At the DFT (PBEsol) level, L12 NbRu3 (biaxial ε∥ = -2.4%, (001) plane) shows an electronic density of states near the Fermi level (within about 0.2 eV) of 1.086 states/eV per atom, a Fermi velocity averaged over the Fermi surface of 4.855 10⁵ m/s, a ΔE vs. the undeformed cell of 22.07 meV/atom and a mean in-plane stress (negative in compression) of -10.42 GPa.